{"formula": "NiAsO4", "sg": "I41md", "xc": "r²SCANh", "largest atomic moment [μB]": 1.04, "magnetisation [T]": 0.21, "lead of parallel spins over the best other order [meV per magnetic atom]": 37}
{"formula": "GdTiSbO6", "sg": "Pna21", "xc": "HSE06", "remark": "the magnetic order is undecided", "largest atomic moment [μB]": 6.89, "magnetisation [T]": 0.00, "lead of parallel spins over the best other order [meV per magnetic atom]": 0.0}